{"compound": "CoGaS", "space_group": "Pmn2_1, no. 31", "system": "fixed IrGaS cell", "method": "r2SCAN meta-GGA", "calculated band-gap energy [eV]": 0.00}
{"compound": "ZrInSeS", "space_group": "R3m, no. 160", "method": "RPA@r²SCAN", "remark": "doubtful: it includes the strain energy of another functional's geometry", "heat of formation [eV per atom]": -1.21}
{"compound": "Sc5Al3N8", "space_group": "R-3m", "method": "r2SCAN meta-GGA", "wavenumber of the lowest-lying optical phonon at the Brillouin zone centre (negative if imaginary) [1/cm]": 86.75, "lattice thermal conductivity (κxx + κyy + κzz)/3 at room temperature [W/(m K)]": 19.23, "phonon thermal conductivity κph in the plane normal to c at room temperature [W/(m K)]": 19.00, "κL along the c axis at room temperature [W/(m K)]": 19.70, "average lattice thermal conductivity of the isotopically pure crystal at room temperature [W/(m K)]": 19.23}
{"compound": "Sc3Ni2Zn", "space_group": "P4/mmm", "method": "PBEsol+DMFT", "largest screened d-shell local moment in the paramagnetic phase [Bohr magnetons]": 0.053, "maximum short-time (τ = 0) d-shell moment [Bohr magnetons]": 1.009, "quasiparticle mass enhancement 1/Z": 1.105}